Computed values

SrB2C6 (space group No. 42)
functional: PBEsol, quasi-harmonic to first order
direction-averaged linear CTE at room temperature from PBEsol: 3.3 ppm/K
mean linear CTE (300–1000 K, PBEsol): 4.7 ppm/K
GGA-PBEsol mean Grüneisen coefficient at room temperature: 0.61
(∂P/∂T)_V at room temperature from PBEsol: 0.92 MPa/K

Heusler HoCu2In
functional: PBEsol, quasi-harmonic to first order
direction-averaged linear CTE at room temperature from PBEsol: 16.0 ppm/K
mean linear CTE (300–1000 K, PBEsol): 16.4 ppm/K
GGA-PBEsol mean Grüneisen coefficient at room temperature: 2.02
(∂P/∂T)_V at room temperature from PBEsol: 4.75 MPa/K

YPtSb (space group No. 186)
functional: PBEsol, quasi-harmonic to first order
direction-averaged linear CTE at room temperature from PBEsol: 11.0 ppm/K
mean linear CTE (300–1000 K, PBEsol): 11.3 ppm/K
GGA-PBEsol mean Grüneisen coefficient at room temperature: 1.82
(∂P/∂T)_V at room temperature from PBEsol: 3.35 MPa/K

BaHgSbH (space group P3m1)
functional: PBEsol, quasi-harmonic to first order
direction-averaged linear CTE at room temperature from PBEsol: 17.3 ppm/K
mean linear CTE (300–1000 K, PBEsol): 18.4 ppm/K
GGA-PBEsol mean Grüneisen coefficient at room temperature: 1.43
(∂P/∂T)_V at room temperature from PBEsol: 1.98 MPa/K

NaPb3 (space group Pm-3m)
functional: PBEsol, quasi-harmonic to first order
direction-averaged linear CTE at room temperature from PBEsol: 23.9 ppm/K
GGA-PBEsol mean Grüneisen coefficient at room temperature: 1.88

La2Hg2Cd12Zn3 (space group No. 166)
functional: PBEsol, quasi-harmonic to first order
direction-averaged linear CTE at room temperature from PBEsol: 22.5 ppm/K
GGA-PBEsol mean Grüneisen coefficient at room temperature: 2.40
(∂P/∂T)_V at room temperature from PBEsol: 4.68 MPa/K

half-Heusler NbIrSn
functional: PBEsol, quasi-harmonic to first order
direction-averaged linear CTE at room temperature from PBEsol: 5.9 ppm/K
mean linear CTE (300–1000 K, PBEsol): 6.1 ppm/K
GGA-PBEsol mean Grüneisen coefficient at room temperature: 1.66

NbNi4Ga4 (space group No. 194)
functional: PBEsol, quasi-harmonic to first order
direction-averaged linear CTE at room temperature from PBEsol: 11.4 ppm/K
mean linear CTE (300–1000 K, PBEsol): 12.1 ppm/K
GGA-PBEsol mean Grüneisen coefficient at room temperature: 1.87
(∂P/∂T)_V at room temperature from PBEsol: 5.43 MPa/K

CsCl-type ScAl
functional: PBEsol, quasi-harmonic to first order
direction-averaged linear CTE at room temperature from PBEsol: 13.2 ppm/K
mean linear CTE (300–1000 K, PBEsol): 14.4 ppm/K
GGA-PBEsol mean Grüneisen coefficient at room temperature: 1.56

elpasolite-type K2LiFeF6 (space group No. 225)
functional: PBEsol, quasi-harmonic to first order
direction-averaged linear CTE at room temperature from PBEsol: 38.1 ppm/K
GGA-PBEsol mean Grüneisen coefficient at room temperature: 1.88
(∂P/∂T)_V at room temperature from PBEsol: 5.32 MPa/K

ScRu2Si2 (space group I4/mmm)
functional: PBEsol, quasi-harmonic to first order
direction-averaged linear CTE at room temperature from PBEsol: 6.9 ppm/K
mean linear CTE (300–1000 K, PBEsol): 7.6 ppm/K
GGA-PBEsol mean Grüneisen coefficient at room temperature: 1.51
(∂P/∂T)_V at room temperature from PBEsol: 3.58 MPa/K

Tm2GaGe2 (space group P4/mbm)
functional: PBEsol, quasi-harmonic to first order
direction-averaged linear CTE at room temperature from PBEsol: 15.0 ppm/K
mean linear CTE (300–1000 K, PBEsol): 15.3 ppm/K
GGA-PBEsol mean Grüneisen coefficient at room temperature: 1.74
(∂P/∂T)_V at room temperature from PBEsol: 3.49 MPa/K